According to r2SCAN+U, delafossite silver ferrite (R-3m) has an electron density of states mass of 1.6 m_e, an effective density of conduction states at 300 K of 5.2e+19 per cm³, a distance to the next conduction band of its spin of 0.02 eV, a hole mass of 1.8 m_e, a hole density of states mass of 3.7 m_e and an effective density of valence states at 300 K of 1.8e+20 per cm³.